Computed values

With a mean-field microkinetic model on optB88-vdW//rev-vdW-DF2 (worse than guessing on published processes), we obtain for thermal ALD of Mo on Mo(110) from Mo(C6H6)(CO)3, then CH3OH (doses: 10 Pa for 2 s then 100 Pa for 10 s, with 5 s purges) (remark: this model missed its lab check; the model has no sink for the precursor's carbon, so any that stays limits growth; saturation is unsure, as dense layers rebuild the surface; no growth of Mo, with solid C favoured; that may be false, as this functional puts deposition too far uphill; the precursor alone deposits more if its residues can form a compound) a net Mo growth per cycle (300 °C) of 0.00 atoms/nm² and a net Mo growth per cycle (400 °C) of 0.00 atoms/nm².